* gaseous Sc(OMe)3⁻, doublet, anion of: trimethoxoscandium: ωB97X-D3(BJ) Hirshfeld atomic charge of Sc 0.19 e, Hirshfeld charge on each methoxy ligand -0.40 e, spin population (Hirshfeld) of the scandium atom 0.92, sum of Hirshfeld atomic spin populations within each methoxy group 0.03